Computed values

Ti5VIr6 (Immm), (001) surface, 12.1 Å film
functional: PBEsol
surface energy γ: 2.83 J m⁻²

Ga2AlP3 (Cc), (010) face, 17.3 Å thick film
functional: HSE06
surface energy γ: 0.96 J m⁻²